Computed values

When MnCl2 (R-3m, no. 166) is calculated with PBE, the volumetric mass density is 2.61 g/cm3, the decomposition energy ΔEd (compound minus competing phases) is -205 meV per atom and the atomisation energy per atom is 3.37 eV/atom. Measurements on it find a density of 2.977 g/cm³ (C19) and a cohesive energy of 3.5 eV per atom (heats of formation).

When Na4LiFeF8 (Cmmm, no. 65) is calculated with r2SCAN+U, the volumetric mass density is 2.72 g/cm3 and the decomposition energy ΔEd (compound minus competing phases) is 43 meV per atom.

We ran r2SCAN+D4 on hexagonal HgO and found that its volumetric mass density is 10.97 g/cm3 and its decomposition energy ΔEd (compound minus competing phases) is -405 meV per atom. Experimentally, it has a density of 11.14 g/cm³ (trigonal).

When NpON (P4/nmm) is calculated with r²SCAN, the volumetric mass density is 11.76 g/cm3, the decomposition energy ΔEd (compound minus competing phases) is 110 meV per atom, the atomisation energy per atom is 6.38 eV/atom and the electronic density of states at the Fermi level N(EF) is 0.47 per eV per atom.